DFT (r2SCAN) predicts that VW (P4/nmm) has an ω_p of 7.15 eV, an rms band velocity at the Fermi level of 5.47 ×10⁵ m/s, an electrical resistivity times electron MFP of 6.09 ×10⁻¹⁶ Ω m², a minimum plasma frequency of 7.11 eV, a ħω_p (max) of 7.23 eV and a ρλ product along the best axis of 6.02 ×10⁻¹⁶ Ω m². r2SCAN+rVV10 predicts that CrPSeS3 (C2/m) has a Curie-Weiss temperature θ_CW of 82 K.